Calculated properties

crystal; symmetry; system; theory; remark; isotropic ¹¹⁵In hyperfine coupling a [MHz]; axial ¹¹⁵In hyperfine coupling b (A∥ = a + 2b) [MHz]
bixbyite diindium trioxide; #206; pair made of nitrogen replacing oxygen and nitrogen replacing oxygen (N_{O}–N_{O}), charge +3, spin 1/2, about C1 symmetry, nucleus: In with 5 O at 2.09 to 2.20 Å and 1 N at 2.45 Å, 3.25 Å from the atom with the most spin; r2SCAN on HSE06 geometries; the isotropic part lacks core polarization; 193; 16.9